DFT results

[PET-OMAD-S+D3(BJ) (machine-learned potential)] In₄AlP₄As (R3m, no. 160), -1% biaxial strain in the (11-20) plane: volume = 24 Å³/atom
[MACE-MPA-0 (machine-learned potential)] Hf₄Si₂AsS (P6̄m2, no. 187): volume = 19 Å³/atom
[r2SCAN] TaNb₁₁ (Immm, no. 71): volume = 18 Å³/atom
[r2SCAN+D3(BJ)] Sc₂Bi₂Sb₂Se₉ (Cm, no. 8): volume = 27 Å³/atom